MgGa intermetallic (Cmcm), In-on-Mg substitution (In_Mg), substitution level 1/12
functional: SevenNet-l3i5 (machine-learned potential)
substitution energy: 0.3 eV

molybdenum gallium carbide Mo2Ga2C (P6_3/mmc), Ge-on-Ga substitution (Ge_Ga), substitution level 1/16
functional: DFT-r2SCAN
substitution energy: 0.0 eV

manganese aluminum silicide MnAlSi (P4/nmm), In-on-Al substitution (In_Al), substitution level 1/8
functional: DFT-PBEsol
substitution energy: 1.0 eV

strontium yttrium oxide SrY2O4 (Fd-3m), In-on-Y substitution (In_Y), substitution level 1/8
functional: DFT-HSE06
substitution energy: 5.4 eV

InGa2Al3Sb6 (Pm), Pb substituting for Ga (site 1 of 2), 1 in 8
functional: DFT-PBEsol
remark: doubtful
substitution energy: 1.1 eV

Sn2GeSi (Pm), Sb substituting for Sn (site 4 of 6), 1 in 12
functional: DFT-HSE06
remark: doubtful: it includes the strain energy of another functional's geometry
substitution energy: 0.6 eV

hexagonal GeSb4Te7, Rh-on-Sb substitution (Rh_Sb) (site 1 of 2), substitution level 1/12
functional: vdW-DF3-opt1
remark: doubtful: it includes the strain energy of another functional's geometry
substitution energy: 0.2 eV

Ti2NbSn intermetallic (Fm-3m), In-on-Sn substitution (In_Sn), substitution level 1/8
functional: DFT-PBEsol
substitution energy: 0.7 eV

lanthanum rhodium germanide La2Rh3Ge (R-3m), As-on-Ge substitution (As_Ge), substitution level 1/4
functional: DFT-r2SCAN
substitution energy: -0.2 eV

KNbO3 (Amm2, No. 38), Rb replacing K, 1 of 6 replaced
functional: MACE-MPA-0 (machine-learned potential)
substitution energy: 0.4 eV

Sc2AuAg3 intermetallic (P4mm), Zr-on-Sc substitution (Zr_Sc) (next to 9 Ag and 1 Au), substitution level 1/8
functional: DFT-HSE06
substitution energy: 0.8 eV

cobalt aluminum silicide Co3Al2Si (P4/mmm), Ga-on-Al substitution (Ga_Al), substitution level 1/8
functional: DFT-HSE06
remark: doubtful: it includes the strain energy of another functional's geometry
substitution energy: 0.7 eV

ZnWO4 (P2/c), Pt substituting for Zn, 1 in 4
functional: DFT-HSE06
remark: doubtful: it includes the strain energy of another functional's geometry
substitution energy: 4.6 eV

In6Se5S (P3m1), P-on-S substitution (P_S), substitution level 1/4
functional: HSE06+D3(BJ)
remark: doubtful: it includes the strain energy of another functional's geometry
substitution energy: 2.1 eV

thallium copper zirconium sulfide Tl2Cu2ZrS4 (P-1), Se-on-S substitution (Se_S) (3-fold site), substitution level 1/12
functional: DFT-HSE06
substitution energy: 0.2 eV

molybdenum nickel arsenide MoNiAs (P-62m), Ge-on-As substitution (Ge_As) (3-fold site), substitution level 1/9
functional: PET-MAD-S 1.6 (machine-learned potential)
substitution energy: 0.0 eV